Calculated properties

formula	space group	functional	result
rhombohedral Al1 As1 In1 P1	R3m	DFT-PBE	computed band gap Eg 0.8 eV
trigonal ordered ZnS0.5Te0.5	P3m1	DFT-PBE	a 4.112 Å; cell parameter along the c axis 6.755 Å; calculated density 4.875 g cm⁻³; average distance from each atom to its closest neighbor 2.443 Å; minimum first-shell distance around S 2.352 Å; longest S bond length in the first coordination shell 2.467 Å